Relaxed structures from a DFT study of Ti at the Σ9 (114)[1-10] symmetric tilt grain boundary in fcc Rh

They can include metastable forms and reference structures, such as a clean host or a free molecule. Learned potentials proposed many of the starting structures, and made any amorphous part.

A slab (Rh215Ti, net moment 1.6 μB), relaxed in r2SCAN with the first 32 atoms held:
216
Lattice="10.7498 0 0 5.3749 11.4019 0 0 0 37.09" pbc="T T F"
Rh 3.36 7.096 17.914
Rh 6.048 7.096 17.914
Rh 8.735 7.096 17.914
Rh 11.423 7.096 17.914
Rh 2.017 0.627 18.522
Rh 4.704 0.627 18.522
Rh 7.391 0.627 18.522
Rh 10.079 0.627 18.522
Rh 4.704 5.004 19.015
Rh 7.391 5.004 19.015
Rh 10.079 5.004 19.015
Rh 12.767 5.004 19.015
Rh 4.704 8.548 19.587
Rh 7.391 8.548 19.587
Rh 10.079 8.548 19.587
Rh 12.767 8.548 19.587
Rh 3.36 2.859 19.709
Rh 6.048 2.859 19.709
Rh 8.735 2.859 19.709
Rh 11.423 2.859 19.709
Rh 6.048 10.693 20.263
Rh 8.735 10.693 20.263
Rh 11.423 10.693 20.263
Rh 14.11 10.693 20.263
Rh 3.36 6.315 20.772
Rh 6.048 6.315 20.772
Rh 8.735 6.315 20.772
Rh 11.423 6.315 20.772
Rh 2.017 1.376 21.355
Rh 4.704 1.376 21.355
Rh 7.391 1.376 21.355
Rh 10.079 1.376 21.355
Rh 3.361 5.924 6.5
Rh 6.048 5.899 6.495
Rh 8.736 5.92 6.497
Rh 11.423 5.9 6.495
Rh 3.36 3.226 7.384
Rh 6.037 3.19 7.371
Rh 8.735 3.228 7.38
Rh 11.433 3.189 7.371
Rh 4.701 7.854 7.694
Rh 7.408 7.874 7.694
Rh 10.062 7.875 7.694
Rh 12.768 7.854 7.693
Rh 4.71 0.897 7.95
Rh 2.009 0.896 7.95
Rh 7.397 0.889 7.958
Rh 10.073 0.889 7.958
Rh 4.708 5.319 8.584
Rh 7.402 5.339 8.594
Rh 10.07 5.339 8.594
Rh 12.764 5.319 8.583
Rh 6.057 9.903 8.886
Rh 8.736 9.921 8.898
Rh 11.415 9.903 8.886
Rh 14.111 9.89 8.899
Rh 2.014 2.863 9.578
Rh 4.708 2.863 9.578
Rh 7.391 2.862 9.572
Rh 10.081 2.863 9.572
Ti 8.736 7.328 9.818
Rh 6.059 7.319 9.897
Rh 11.413 7.319 9.896
Rh 14.111 7.31 9.902
Rh 2.015 0.309 10.413
Rh 4.706 0.309 10.413
Rh 7.391 0.302 10.413
Rh 10.08 0.302 10.413
Rh 3.361 4.783 10.812
Rh 6.056 4.784 10.812
Rh 8.736 4.789 10.811
Rh 11.415 4.785 10.812
Rh 4.712 9.209 11.216
Rh 7.405 9.198 11.197
Rh 10.067 9.197 11.198
Rh 12.76 9.209 11.216
Rh 3.361 2.215 11.748
Rh 6.051 2.225 11.751
Rh 8.736 2.201 11.753
Rh 11.42 2.225 11.75
Rh 4.708 6.694 12.119
Rh 7.399 6.692 12.115
Rh 10.072 6.692 12.115
Rh 12.763 6.694 12.119
Rh 6.038 11.095 12.646
Rh 8.736 11.075 12.626
Rh 11.433 11.095 12.645
Rh 14.111 11.08 12.634
Rh 2.015 4.149 13.04
Rh 4.707 4.149 13.04
Rh 7.396 4.151 13.037
Rh 10.075 4.151 13.037
Rh 6.051 8.593 13.495
Rh 8.735 8.586 13.488
Rh 11.42 8.593 13.495
Rh 14.111 8.594 13.495
Rh 2.019 1.56 13.975
Rh 4.702 1.56 13.975
Rh 7.389 1.556 13.977
Rh 10.082 1.556 13.977
Rh 8.735 6.079 14.349
Rh 3.36 6.08 14.351
Rh 6.036 6.078 14.363
Rh 11.434 6.078 14.363
Rh 7.392 10.458 14.937
Rh 10.08 10.458 14.937
Rh 12.768 10.458 14.948
Rh 15.454 10.458 14.948
Rh 3.361 3.476 15.217
Rh 6.049 3.474 15.218
Rh 8.735 3.472 15.211
Rh 11.422 3.474 15.218
Rh 4.703 7.991 15.783
Rh 7.392 7.987 15.778
Rh 10.078 7.986 15.777
Rh 12.767 7.991 15.782
Rh 0.675 0.942 16.236
Rh 3.361 0.941 16.233
Rh 6.046 0.942 16.235
Rh 8.735 0.944 16.235
Rh 4.707 5.371 16.477
Rh 7.392 5.366 16.481
Rh 10.078 5.366 16.481
Rh 12.763 5.371 16.477
Rh 2.017 2.934 17.415
Rh 4.704 2.935 17.415
Rh 7.392 2.933 17.415
Rh 10.079 2.933 17.415
Rh 6.047 9.837 17.381
Rh 8.735 9.835 17.38
Rh 11.423 9.837 17.381
Rh 14.11 9.838 17.386
Rh 2.016 4.139 21.919
Rh 4.703 4.139 21.919
Rh 7.391 4.139 21.918
Rh 10.078 4.139 21.918
Rh 6.048 8.629 21.876
Rh 8.735 8.628 21.876
Rh 11.423 8.629 21.876
Rh 14.11 8.628 21.876
Rh 6.047 11.061 22.809
Rh 8.735 11.062 22.809
Rh 11.422 11.061 22.809
Rh 14.109 11.061 22.809
Rh 4.704 6.648 23.067
Rh 7.391 6.648 23.067
Rh 10.079 6.648 23.067
Rh 12.766 6.648 23.067
Rh 3.36 2.279 23.474
Rh 6.048 2.279 23.474
Rh 8.735 2.279 23.474
Rh 11.422 2.279 23.474
Rh 4.704 9.17 24.077
Rh 7.391 9.169 24.077
Rh 10.079 9.169 24.077
Rh 12.766 9.17 24.077
Rh 3.361 4.753 24.351
Rh 6.048 4.753 24.351
Rh 8.735 4.753 24.351
Rh 11.423 4.753 24.351
Rh 2.016 0.363 24.935
Rh 4.704 0.363 24.935
Rh 7.391 0.363 24.935
Rh 10.079 0.363 24.935
Rh 6.048 7.27 25.341
Rh 8.735 7.27 25.341
Rh 11.422 7.27 25.341
Rh 14.11 7.27 25.341
Rh 2.016 2.875 25.753
Rh 4.704 2.875 25.754
Rh 7.391 2.875 25.754
Rh 10.079 2.875 25.754
Rh 6.047 9.843 26.273
Rh 8.735 9.843 26.273
Rh 11.422 9.843 26.273
Rh 14.11 9.843 26.273
Rh 4.704 5.375 26.63
Rh 7.391 5.375 26.631
Rh 10.078 5.375 26.631
Rh 12.766 5.375 26.63
Rh 0.673 0.959 27.149
Rh 3.36 0.959 27.149
Rh 6.048 0.959 27.149
Rh 8.735 0.959 27.149
Rh 4.703 7.888 27.569
Rh 7.39 7.888 27.569
Rh 10.078 7.888 27.569
Rh 12.765 7.888 27.569
Rh 3.36 3.464 27.985
Rh 6.047 3.464 27.985
Rh 8.735 3.464 27.985
Rh 11.422 3.464 27.985
Rh 7.392 10.46 28.475
Rh 10.079 10.46 28.475
Rh 12.767 10.46 28.475
Rh 15.454 10.46 28.475
Rh 3.36 6.038 28.926
Rh 6.048 6.038 28.926
Rh 8.735 6.038 28.926
Rh 11.423 6.038 28.926
Rh 2.017 1.624 29.428
Rh 4.705 1.624 29.428
Rh 7.392 1.624 29.428
Rh 10.079 1.624 29.428
Rh 6.048 8.568 29.726
Rh 8.736 8.569 29.726
Rh 11.423 8.568 29.726
Rh 14.11 8.568 29.726
Rh 2.017 4.142 30.103
Rh 4.704 4.142 30.103
Rh 7.391 4.143 30.103
Rh 10.079 4.143 30.103
Rh 6.048 11.108 30.59
Rh 8.735 11.108 30.59
Rh 11.423 11.108 30.59
Rh 14.11 11.108 30.59

A slab (Rh215Ti, net moment 4.2 μB), relaxed in r2SCAN with the first 32 atoms held:
216
Lattice="10.7498 0 0 5.3749 11.4019 0 0 0 37.09" pbc="T T F"
Rh 3.36 7.096 17.914
Rh 6.048 7.096 17.914
Rh 8.735 7.096 17.914
Rh 11.423 7.096 17.914
Rh 2.017 0.627 18.522
Rh 4.704 0.627 18.522
Rh 7.391 0.627 18.522
Rh 10.079 0.627 18.522
Rh 4.704 5.004 19.015
Rh 7.391 5.004 19.015
Rh 10.079 5.004 19.015
Rh 12.767 5.004 19.015
Rh 4.704 8.548 19.587
Rh 7.391 8.548 19.587
Rh 10.079 8.548 19.587
Rh 12.767 8.548 19.587
Rh 3.36 2.859 19.709
Rh 6.048 2.859 19.709
Rh 8.735 2.859 19.709
Rh 11.423 2.859 19.709
Rh 6.048 10.693 20.263
Rh 8.735 10.693 20.263
Rh 11.423 10.693 20.263
Rh 14.11 10.693 20.263
Rh 3.36 6.315 20.772
Rh 6.048 6.315 20.772
Rh 8.735 6.315 20.772
Rh 11.423 6.315 20.772
Rh 2.017 1.376 21.355
Rh 4.704 1.376 21.355
Rh 7.391 1.376 21.355
Rh 10.079 1.376 21.355
Rh 3.361 5.946 6.499
Rh 6.048 5.946 6.499
Rh 8.736 5.946 6.499
Rh 11.423 5.946 6.499
Rh 3.36 3.24 7.383
Rh 6.048 3.24 7.383
Rh 8.735 3.24 7.383
Rh 11.423 3.24 7.383
Rh 4.704 7.884 7.696
Rh 7.391 7.884 7.696
Rh 10.079 7.884 7.696
Rh 12.766 7.884 7.696
Rh 2.016 0.886 7.955
Rh 4.703 0.886 7.955
Rh 7.391 0.886 7.955
Rh 10.078 0.886 7.955
Rh 4.705 5.326 8.582
Rh 7.392 5.326 8.582
Rh 10.08 5.326 8.582
Rh 12.767 5.326 8.582
Rh 6.048 9.922 8.886
Rh 8.736 9.922 8.886
Rh 11.423 9.922 8.886
Rh 14.111 9.922 8.886
Rh 2.017 2.855 9.573
Rh 4.705 2.855 9.573
Rh 7.392 2.855 9.573
Rh 10.079 2.855 9.573
Rh 6.049 7.319 9.898
Rh 8.736 7.319 9.898
Rh 11.424 7.319 9.898
Rh 14.111 7.319 9.898
Rh 2.017 0.31 10.415
Rh 4.705 0.31 10.415
Rh 7.392 0.31 10.415
Rh 10.08 0.31 10.415
Rh 3.361 4.776 10.811
Rh 6.048 4.776 10.811
Rh 8.736 4.776 10.811
Rh 11.423 4.776 10.811
Rh 4.705 9.212 11.216
Rh 7.393 9.212 11.216
Rh 10.08 9.212 11.216
Rh 12.767 9.212 11.216
Rh 3.361 2.223 11.752
Rh 6.048 2.223 11.752
Rh 8.736 2.223 11.752
Rh 11.423 2.223 11.753
Rh 4.705 6.691 12.119
Rh 7.392 6.691 12.119
Rh 10.079 6.691 12.119
Rh 12.767 6.691 12.119
Rh 6.048 11.081 12.632
Rh 8.736 11.081 12.632
Rh 11.423 11.081 12.633
Rh 14.11 11.081 12.633
Rh 2.017 4.149 13.04
Rh 4.705 4.149 13.04
Rh 7.392 4.149 13.04
Rh 10.08 4.149 13.04
Rh 6.048 8.592 13.503
Rh 8.736 8.592 13.503
Rh 11.423 8.592 13.503
Rh 14.111 8.592 13.503
Rh 2.017 1.558 13.975
Rh 4.704 1.558 13.975
Rh 7.392 1.558 13.975
Rh 10.079 1.558 13.975
Rh 3.36 6.081 14.351
Rh 6.048 6.081 14.351
Rh 8.735 6.081 14.351
Rh 11.422 6.081 14.351
Rh 7.393 10.46 14.944
Rh 10.08 10.46 14.944
Rh 12.767 10.46 14.943
Rh 15.455 10.46 14.944
Rh 3.361 3.477 15.217
Rh 6.048 3.476 15.217
Rh 8.736 3.476 15.217
Rh 11.423 3.477 15.217
Rh 4.704 7.989 15.782
Rh 7.391 7.989 15.783
Rh 10.079 7.989 15.782
Rh 12.766 7.989 15.782
Rh 0.673 0.944 16.233
Rh 3.361 0.944 16.233
Rh 6.048 0.944 16.233
Rh 8.735 0.944 16.233
Rh 4.704 5.369 16.478
Rh 7.391 5.368 16.479
Rh 10.079 5.369 16.478
Rh 12.766 5.368 16.478
Rh 2.017 2.934 17.415
Rh 4.705 2.935 17.415
Rh 7.392 2.935 17.415
Rh 10.08 2.935 17.415
Rh 6.047 9.838 17.381
Rh 8.736 9.838 17.381
Rh 11.422 9.837 17.381
Rh 14.11 9.837 17.381
Rh 2.016 4.142 21.915
Rh 4.704 4.138 21.91
Rh 7.391 4.138 21.915
Rh 10.077 4.138 21.91
Rh 6.046 8.631 21.878
Rh 8.738 8.631 21.879
Rh 11.424 8.629 21.874
Rh 14.109 8.629 21.874
Rh 6.047 11.065 22.811
Rh 8.735 11.065 22.811
Rh 11.424 11.061 22.812
Rh 14.107 11.061 22.812
Rh 4.701 6.647 23.065
Rh 7.391 6.65 23.067
Rh 10.082 6.646 23.065
Rh 12.766 6.648 23.073
Rh 3.359 2.278 23.468
Rh 6.048 2.278 23.476
Rh 8.735 2.278 23.476
Rh 11.423 2.278 23.468
Rh 4.71 9.163 24.065
Rh 7.391 9.17 24.077
Rh 10.072 9.163 24.065
Rh 12.766 9.169 24.083
Rh 3.365 4.75 24.345
Rh 6.05 4.755 24.345
Rh 8.733 4.755 24.345
Rh 11.419 4.75 24.346
Rh 2.016 0.366 24.938
Rh 4.71 0.366 24.941
Rh 7.391 0.36 24.947
Rh 10.072 0.366 24.941
Rh 6.045 7.273 25.341
Rh 8.737 7.273 25.341
Rh 11.424 7.271 25.344
Rh 14.108 7.271 25.344
Rh 2.016 2.87 25.748
Rh 4.7 2.888 25.739
Rh 10.083 2.888 25.739
Rh 7.391 2.872 25.754
Rh 6.045 9.849 26.272
Rh 8.738 9.849 26.273
Rh 11.432 9.851 26.279
Rh 14.1 9.851 26.279
Rh 4.705 5.381 26.63
Rh 7.391 5.375 26.626
Rh 10.078 5.381 26.63
Rh 12.766 5.353 26.609
Rh 0.668 0.959 27.146
Rh 3.365 0.959 27.146
Rh 6.062 0.948 27.169
Rh 8.72 0.948 27.169
Rh 4.692 7.903 27.569
Rh 7.391 7.9 27.56
Rh 10.089 7.903 27.569
Rh 12.765 7.907 27.574
Rh 3.364 3.46 27.977
Rh 6.049 3.467 27.98
Rh 8.733 3.467 27.98
Rh 11.418 3.461 27.977
Rh 7.392 10.466 28.475
Rh 10.094 10.463 28.479
Rh 15.439 10.464 28.48
Ti 12.767 10.405 28.571
Rh 3.353 6.031 28.904
Rh 11.43 6.03 28.904
Rh 6.043 6.054 28.924
Rh 8.74 6.054 28.924
Rh 2.017 1.621 29.415
Rh 4.711 1.621 29.417
Rh 7.392 1.626 29.437
Rh 10.073 1.621 29.416
Rh 6.056 8.573 29.723
Rh 8.728 8.573 29.723
Rh 11.424 8.561 29.741
Rh 14.11 8.561 29.741
Rh 2.017 4.14 30.094
Rh 4.706 4.151 30.093
Rh 7.392 4.182 30.09
Rh 10.077 4.151 30.093
Rh 6.054 11.1 30.587
Rh 8.73 11.101 30.587
Rh 11.434 11.109 30.59
Rh 14.099 11.109 30.59
